Compound; System; Theory; Remark; Result
2H-aluminum nitride; Hf-on-Al substitution paired with an O-on-N substitution, charge -1, spin 1/2, about Cs symmetry, nucleus: N with 3 Al at 1.86 to 1.89 Å and 1 Hf at 2.09 Å, 2.09 Å from the atom with the most spin, mean of 2 alike; HSE06 hybrid DFT; -; "isotropic ¹⁴N hyperfine coupling a 0.71 MHz; axial ¹⁴N hyperfine coupling b (A∥ = a + 2b) 1.34 MHz; quadrupole coupling eQVzz/h of ¹⁴N -0.83 MHz; field-gradient asymmetry η 0.53; net spin on the atom (in its Voronoi cell) 0.042 electrons; net p spin on the atom (in its PAW sphere) 0.010 electrons"
hexagonal boron nitride; Al-on-B substitution paired with a B-on-N antisite defect, at the measured lattice, charge +3, spin 1/2, about Cs symmetry, nucleus: N with 4 B at 1.54 to 1.57 Å, 1.57 Å from the atom with the most spin; r²SCAN on HSE06 geometries; in a test radical the isotropic part was over 25% off the all-electron value; "isotropic ¹⁴N hyperfine coupling a 6.53 MHz; axial ¹⁴N hyperfine coupling b (A∥ = a + 2b) 1.75 MHz"
wurtzite gallium nitride; F-on-N substitution paired with a Zn-on-Ga substitution, charge 0, spin 1/2, about C1 symmetry, nucleus: N with 4 Ga at 1.94 to 1.96 Å, 1.96 Å from the atom with the most spin, the lower in isotropic coupling's size of 2 such; r²SCAN on HSE06 geometries; "this charge is never the stable one; in a test radical the isotropic part was over 25% off the all-electron value"; "isotropic ¹⁴N hyperfine coupling a 28.0 MHz; axial ¹⁴N hyperfine coupling b (A∥ = a + 2b) 2.68 MHz"